First-principles data

aluminum tantalum niobium oxide (Al2TaNbO8) (Cm), Sn_Al defect (site 1 of 2), 1 in 8 by DFT-PBEsol → calculated largest gap near EF 3.741 eV, calculated gap between the highest occupied and lowest unoccupied levels 0.000 eV
ZrTa2Ir2Ga2 intermetallic (R-3m), v_Ir (q = 0) defect, 28-atom cell, from the pure elements by DFT-HSE06 (remark: doubtful: it includes the strain energy of another functional's geometry) → energy of formation 5.46 eV